Calculated properties

Calculations on Zr2AlAs (Amm2, #38) with r2SCAN yield a minimum aluminum–arsenic bond distance d_min of 2.57 Å and a minimum zirconium–aluminum bond distance d_min of 2.73 Å.

With r²SCAN+rVV10, we obtain for CsNaTcCl6 (P-31c, #163) a minimum technetium–chlorine bond distance d_min of 2.37 Å, a minimum sodium–chlorine bond distance d_min of 2.75 Å and a minimum cesium–chlorine bond distance d_min of 3.42 Å.

With r²SCAN+rVV10, we obtain for C6H3O3NI2 (P-1, #2) a minimum hydrogen–oxygen bond distance d_min of 0.98 Å, a minimum carbon–hydrogen bond distance d_min of 1.08 Å, a minimum oxygen–nitrogen bond distance d_min of 1.23 Å, a minimum carbon–oxygen bond distance d_min of 1.33 Å, a minimum C–C interatomic distance of 1.38 Å and a minimum carbon–iodine bond distance d_min of 2.08 Å.

Calculations on Li2TcF6 (P42/mnm, #136) with r2SCAN yield a minimum technetium–fluorine bond distance d_min of 1.94 Å and a minimum lithium–fluorine bond distance d_min of 1.99 Å.

Calculations on Ba6Pd3Ag (P21/m) with r2SCAN yield a minimum barium–palladium bond distance d_min of 3.13 Å and a minimum barium–silver bond distance d_min of 3.50 Å.

Calculations on PrSc(BO3)2 (R-3, #148) with r2SCAN yield a minimum boron–oxygen bond distance d_min of 1.38 Å, a minimum scandium–oxygen bond distance d_min of 2.11 Å and a minimum praseodymium–oxygen bond distance d_min of 2.44 Å.

With r2SCAN, we obtain for CaLa2Co (R-3m, #166) a minimum lanthanum–cobalt bond distance d_min of 2.76 Å and a minimum Ca–Ca interatomic distance of 4.01 Å.

Calculations on Y2Ag5Al5 (Pmmm) with r2SCAN yield a minimum silver–aluminum bond distance d_min of 2.66 Å and a minimum yttrium–silver bond distance d_min of 3.04 Å.

With r²SCAN+rVV10, we obtain for Na3YbCl6 (R3, #146) a minimum ytterbium–chlorine bond distance d_min of 2.59 Å and a minimum sodium–chlorine bond distance d_min of 2.72 Å.

Calculations on Pd8AuGe2 (Immm, #71) with r2SCAN yield a minimum palladium–germanium bond distance d_min of 2.55 Å, a minimum Pd–Pd interatomic distance of 2.71 Å and a minimum palladium–gold bond distance d_min of 2.72 Å.

With r2SCAN, we obtain for NbMn3Pd12 (P4/mmm, #123) a minimum manganese–palladium bond distance d_min of 2.73 Å, a minimum niobium–palladium bond distance d_min of 2.75 Å and a minimum Pd–Pd interatomic distance of 2.75 Å.

Calculations on BaSr8 (I4/mmm, #139) with r2SCAN yield a minimum Sr–Sr interatomic distance of 4.30 Å and a minimum barium–strontium bond distance d_min of 4.38 Å.

With r2SCAN, we obtain for Mg8IrGa2 (C2/m) a minimum magnesium–iridium bond distance d_min of 2.64 Å and a minimum magnesium–gallium bond distance d_min of 2.78 Å.

With r2SCAN, we obtain for K2LiRh3F12 (R-3m, #166) a minimum rhodium–fluorine bond distance d_min of 1.96 Å, a minimum lithium–fluorine bond distance d_min of 2.00 Å and a minimum potassium–fluorine bond distance d_min of 2.79 Å.

Calculations on Y12Co5Te (Immm, #71) with r2SCAN yield a minimum Co–Co interatomic distance of 2.16 Å, a minimum yttrium–cobalt bond distance d_min of 2.70 Å and a minimum yttrium–tellurium bond distance d_min of 3.45 Å.

Calculations on Ba3Mg2Sb4 (C2/m, #12) with r²SCAN+rVV10 yield a minimum Sb–Sb interatomic distance of 2.84 Å, a minimum magnesium–antimony bond distance d_min of 2.87 Å and a minimum barium–antimony bond distance d_min of 3.47 Å.

With r2SCAN, we obtain for CuCrSnSe4 (Imma, #74) a minimum copper–selenium bond distance d_min of 2.42 Å, a minimum chromium–selenium bond distance d_min of 2.56 Å and a minimum tin–selenium bond distance d_min of 2.69 Å.

Calculations on Hf4CoAuP2 (Pm) with r2SCAN yield a minimum cobalt–phosphorus bond distance d_min of 2.33 Å, a minimum gold–phosphorus bond distance d_min of 2.56 Å, a minimum hafnium–cobalt bond distance d_min of 2.59 Å and a minimum hafnium–phosphorus bond distance d_min of 2.59 Å.

Calculations on K6FeCl8 (Immm, #71) with r²SCAN+U+rVV10 yield a minimum iron–chlorine bond distance d_min of 2.53 Å and a minimum potassium–chlorine bond distance d_min of 3.07 Å.

Calculations on Ti4V2Ga3 (C2/m, #12) with r2SCAN yield a minimum titanium–gallium bond distance d_min of 2.66 Å and a minimum V–V interatomic distance of 2.66 Å.

Calculations on La6Fe (Pnma) with r2SCAN yield a minimum lanthanum–iron bond distance d_min of 2.71 Å.

Calculations on CsPu2O6 (P-1, #2) with r²SCAN+U yield a minimum plutonium–oxygen bond distance d_min of 1.88 Å and a minimum cesium–oxygen bond distance d_min of 3.36 Å.

Calculations on MgPt2Au8 (C2/m) with r2SCAN yield a minimum platinum–gold bond distance d_min of 2.83 Å, a minimum Au–Au interatomic distance of 2.85 Å and a minimum magnesium–gold bond distance d_min of 2.86 Å.

Calculations on Cs2NaMnI6 (P-3m1, #164) with r²SCAN+U+rVV10 yield a minimum manganese–iodine bond distance d_min of 2.86 Å, a minimum sodium–iodine bond distance d_min of 3.08 Å and a minimum cesium–iodine bond distance d_min of 4.02 Å.

Calculations on FrCoTiOF5 (Imma, #74) with r²SCAN+U yield a minimum titanium–oxygen bond distance d_min of 1.86 Å, a minimum titanium–fluorine bond distance d_min of 1.94 Å, a minimum cobalt–fluorine bond distance d_min of 2.01 Å and a minimum francium–fluorine bond distance d_min of 3.16 Å.

Calculations on MgCo4O8 (R3m, #160) with r²SCAN+U yield a minimum cobalt–oxygen bond distance d_min of 1.82 Å and a minimum magnesium–oxygen bond distance d_min of 2.02 Å.

Calculations on Sc2Nb3Ge4 (P21/c, #14) with r2SCAN yield a minimum Ge–Ge interatomic distance of 2.57 Å, a minimum niobium–germanium bond distance d_min of 2.59 Å and a minimum scandium–germanium bond distance d_min of 2.75 Å.

Calculations on Sr8In2Ga (C2/m, #12) with r2SCAN yield a minimum strontium–gallium bond distance d_min of 3.36 Å and a minimum strontium–indium bond distance d_min of 3.37 Å.

Calculations on Li2AgF6 (P42/mnm) with r2SCAN yield a minimum lithium–fluorine bond distance d_min of 1.90 Å and a minimum silver–fluorine bond distance d_min of 1.93 Å.

Calculations on Pb2MgSnCl8 (P2/m) with r²SCAN+rVV10 yield a minimum magnesium–chlorine bond distance d_min of 2.52 Å, a minimum tin–chlorine bond distance d_min of 2.80 Å and a minimum lead–chlorine bond distance d_min of 2.86 Å.

With r2SCAN, we obtain for CsTcCoP2 (I-4m2) a minimum cobalt–phosphorus bond distance d_min of 2.26 Å, a minimum technetium–phosphorus bond distance d_min of 2.26 Å and a minimum cesium–phosphorus bond distance d_min of 3.71 Å.

With r2SCAN, we obtain for Y3Mg3RhCuAl (P-6) a minimum magnesium–copper bond distance d_min of 2.68 Å, a minimum yttrium–rhodium bond distance d_min of 2.87 Å and a minimum magnesium–aluminum bond distance d_min of 2.95 Å.